Simulation summary

M'-LuTaO4 in P2/c, Ta vacancy
functional: r²SCAN with HSE06 band edges
remark: further charges may be stable
number of unpaired electrons in the 0 charge state: 1
number of unpaired electrons in the -1 charge state: 2
number of unpaired electrons in the -5 charge state: 0.00

La2NiGa10 in I4/mmm, vacancy-mediated Ga self-diffusion, path: the easiest
functional: r²SCAN on a learned potential's paths
migration energy: 0.24 eV